First-principles data

[transition-state theory on HSE06-D3(BJ)//r²SCAN+rVV10] hydroxyl-covered (-111) face of monoclinic-phase HfO2 with 2.3 singly coordinated and 2.3 bridging OH species per nm², reaction O-H* + Hf(NMe2)4 → O-Hf(NMe2)3* + HNMe2 (Hf(NMe2)4 = tetrakis(dimethylamido)hafnium) at a full inhibitor layer of aniline (bound by aniline + OH* → C6H6N* + H2O; 4.6 per nm²), less one molecule per cell,, A = 1.31 nm², P = 10 Pa (remark: not checked against measurements; a higher saddle may lie on the way; from a constrained structure, not a true saddle; with estimated vibrations): base-10 logarithm of the per-site net rate in s⁻¹ at 150 °C, assuming no competing reactions = -44.3, base-10 logarithm of the per-site net rate in s⁻¹ at 250 °C, assuming no competing reactions = -37.5, base-10 logarithm of the per-site net rate in s⁻¹ at 350 °C, assuming no competing reactions = -32.9
[RPBE//r²SCAN+rVV10] bare (110) face of molybdenum, reaction C2H5* + H2 → C2H6 + H* at a full inhibitor layer of iodoethane (bound by EtI → C2H5* + I*; 2.6 per nm²), 1.54 nm² surface unit cell (remark: r2SCAN+rVV10 missed its lab check on layers' densities and losses; a lower path may exist; the saddle may be that of another motion): Ea from the adsorbed state = 0.74 eV, ΔETS (vs. separated reactants) = 0.76 eV, largest barrier from any local minimum along the path = 1.26 eV